Simulation summary

Task: estimate the r2SCAN+rVV10 with HSE06 band edges result for tetragonal TiAl3(112)/tetragonal CaO2(001) (remark: this method failed a lab check: a barrier's change between two metals on one substrate).
Answer: electron injection barrier 1.75 eV and hole injection barrier 3.36 eV

Q: What does r2SCAN+rVV10 with HSE06 band edges give for monolayer MoTe2 on ZrTe2 (remark: this method failed a lab check: a barrier's change between two contacts, against spectra)?
A: The electron injection barrier is 1.166 eV and the hole injection barrier is 0.21 eV.

Q: What does r2SCAN give for B in Pd at 450 K?
A: The free energy of grain boundary segregation is -0.289 eV, the segregation energy at the most favorable site is -0.558 eV and the solute misfit volume is 8.963 Å3.

Q: What does r2SCAN+rVV10 give for a β-TeO3(01-12)/orthorhombic Y3GaO6(110) junction?
A: The separation work is 2.06 J/m², the smallest cross-interface atomic separation is 1.86 Å and the interface dipole is 2.99 eV.

Q: What does r2SCAN+rVV10 give for C2/c SrAl4O7(100) on P-31m SrSb2O6(11-20)?
A: The separation work is 1.58 J/m², the smallest cross-interface atomic separation is 1.83 Å and the interface dipole is -1.52 eV.

Q: What does r2SCAN+rVV10 give for a rhombohedral Bi4Se3(0001)/tetragonal MgF2(100) junction?
A: The smallest cross-interface atomic separation is 3.14 Å and the interface dipole is -0.28 eV.

Q: What does r2SCAN give for the Ir–c-BN(001) interface?
A: The interface energy per unit area is 4.41 J/m².

Task: estimate the r2SCAN result for bismuth occupying Ge or Si lattice sites at the interface of Si0.5Ge0.5 on (001)-oriented silicon (2D concentration of 1.69×10¹⁴ atoms per cm²) (remark: the alloy is an ordered stand-in).
Answer: segregation energy relative to bulk silicon -0.01 eV, bulk-to-interface segregation energy ΔE_seg (Si0.5Ge0.5 bulk reference) -0.04 eV and partition energy in Si0.5Ge0.5 relative to Si 0.04 eV